[B2GP-PLYP-D3(BJ)//ωB97X-D3(BJ)] gas-phase dissociative ionization e⁻ + SiHMe(OEt) → SiMe(OEt)⁺ + H + 2 e⁻ (remark: not checked against measurements): thermodynamic threshold energy at 0 K = 9.96 eV
[r2SCAN-D4//ωB97X-D3(BJ)] gas-phase dissociative electron attachment e⁻ + Ru(allyl)Br(CO) → Ru(allyl)(CO)⁻ + Br (remark: not checked against measurements; a ground state's spin is unsure): thermodynamic threshold energy at 0 K = 2.58 eV
[PBE0-D3(BJ)//ωB97X-D3(BJ)] ion-pair production in the gas phase (e + WO2I2 → WO2I⁺ + I⁻ + e) (remark: not checked against measurements): thermodynamic threshold energy at 0 K = 9.39 eV
[B2GP-PLYP-D3(BJ)//ωB97X-D3(BJ)] gas-phase dissociative ionization e⁻ + IrMeCl2 → IrCl2 + CH3⁺ + 2 e⁻ (remark: not checked against measurements): thermodynamic threshold energy at 0 K = 12.16 eV
[B2GP-PLYP-D3(BJ)//ωB97X-D3(BJ)] ion-pair production in the gas phase (e + IrF(CO)3 → Ir(CO)3⁺ + F⁻ + e) (remark: not checked against measurements): thermodynamic threshold energy at 0 K = 9.03 eV
[r2SCAN-D4//ωB97X-D3(BJ)] AsF⁺ + F + 2e⁻ channel in electron ionization of gaseous AsF2 (remark: not checked against measurements): thermodynamic threshold energy at 0 K = 14.07 eV
[B2GP-PLYP-D3(BJ)//ωB97X-D3(BJ)] gas-phase DEA reaction CF3SH + e⁻ → CF3S + H⁻, parent molecule: trifluoromethanethiol (remark: not checked against measurements): thermodynamic threshold energy at 0 K = 3.23 eV
[PBE0-D3(BJ)//ωB97X-D3(BJ)] gas-phase ion-pair formation e⁻ + 2-C5F8 → CF3CCCF2CF2⁺ + F⁻ + e⁻, parent molecule: octafluoro-2-pentyne (remark: not checked against measurements): thermodynamic threshold energy at 0 K = 10.85 eV